Computed values

PtRb2Si2 in P-3m1; r2SCAN; lattice constant a 5.958 Å; lattice constant c 6.618 Å; density 3.447 g/cm³; mean distance to the nearest neighbour 2.706 Å
InN4Sc3 in C2/m, C2/m order with 46% unlike pairs; PBE; computed band gap 0.72 eV
GaNaSSe in R3m; PBE+D3(BJ); volume 23.5 Å³/atom
W2SeTe3 in P-3m1, P-3m1 order with 20% unlike pairs; HSEsol; computed band gap 0.75 eV
NbSe8TaW2 in P-6m2, -0.5% uniaxial strain along [11-20]; GFN1-xTB (tight binding); volume 18.4 Å³/atom
SnGeO4 in Pmn21, -2% uniaxial strain along [100]; PBEsol; hole mass (harmonic mean over directions) 1.421 m_e; energy relative to the unstrained cell 4.626 meV/atom; uniaxial stress, positive in tension -6.739 GPa
CdI2-type HfS2; HSE06; computed band gap 1.63 eV [measured: band gap = 1.96 eV (n-type)]
LiMg2Pt in Fm-3m, +1% biaxial strain in the (001) plane, other dimensions held; PET-OMAD-S (machine-learned potential); energy relative to the unstrained cell 1.511 meV/atom; mean in-plane stress, positive in tension 1.477 GPa
AlB2P3 in P3m1, -1% uniaxial strain along [0001]; PBE; lattice constant a 3.420 Å; lattice constant c 8.559 Å; density 2.711 g/cm³; mean distance to the nearest neighbour 2.025 Å; shortest distance from Al to its first shell of neighbours 2.237 Å; longest distance from Al to its first shell of neighbours 2.364 Å
O6PbSr2Zr in Fm-3m, at 5 GPa; HSE06@PBE; computed smallest direct gap 4.854 eV
RuMoCN in P-6m2; PBE; density of states within about 0.2 eV of the Fermi level 0.689 states/eV per atom
FeP8W in P-31c; PBE; largest spin moment on one atom 0.000 μB
Ba2GeSi3 in P-1; SevenNet-0 (machine-learned potential); shear modulus (Hill average) 13.59 GPa; Young's modulus (Hill average) 36.63 GPa; highest zone-centre vibration of the computed cell 328.3 cm⁻¹; energy relative to the Imm2 order -15.07 meV/atom
BiMn2O6Sb in R3, spins ferromagnetic; PBEsol; largest spin moment on one atom 3.666 μB
GeN4SnZn2 in Pc, -2% uniaxial strain along [100]; PET-OMat-S (machine-learned potential); volume 12.7 Å³/atom
WNbS2Se2 in P3m1; GFN1-xTB (tight binding) (remark: without LO-TO splitting); highest zone-center phonon 408 cm-1
Nb3Si3W2 in P6_3/mcm; MACE-MPA-0 (machine-learned potential); volume 15.6 Å³/atom
Ag4Bi in Ccce, at 1.5 GPa; PBEsol; density of states within about 0.2 eV of the Fermi level 0.316 states/eV per atom
TiW2 in I4/mmm; PBE; elastic Debye temperature 268.9 K
Al2NP in P3m1, +2% biaxial strain in the (11-20) plane, other dimensions held; PBE; energy relative to the unstrained cell 9.580 meV/atom; mean in-plane stress, positive in tension 4.945 GPa
BaCaO6Ti2 in Fm-3m; PBEsol; bulk modulus 185 GPa
MgCd2Se3 in P21, -0.5% uniaxial strain along [010]; r2SCAN; longest distance from Cd to its first shell of neighbours 2.661 Å; mean transverse strain 0.176 %
KTaO3 in Pm-3m, +2.4% biaxial strain in the (111) plane, other dimensions held; r2SCAN; energy relative to the unstrained cell 20.51 meV/atom; mean in-plane stress, positive in tension 10.59 GPa
CoPd in P-6m2, +1.5% uniaxial strain along [0001]; PBEsol; volume 12.8 Å³/atom